First-principles data

We ran optB88-vdW on rev-vdW-DF2 geometries on an ordered monolayer of the carboxylic acid C12H25NO2 (R-COOH → RCOO* + ½ H2, R = 11-aminoundecyl) on pristine (110) face of NiAl (remark: this kind of calculation missed its lab check) and found that its packing density with the lowest energy per molecule (out of 3.46 and 4.33) is 4.33 molecules/nm².

When an ordered monolayer of the phosphonic acid C7H9O3P (R-PO(OH)2 → RPO3H* + ½ H2, R = benzyl) on pristine (111) facet of Ag is calculated with optB88-vdW on rev-vdW-DF2 geometries (remark: this kind of calculation missed its lab check), the packing density with the lowest energy per molecule (out of 3.47, 3.97 and 4.63) is 4.63 molecules/nm².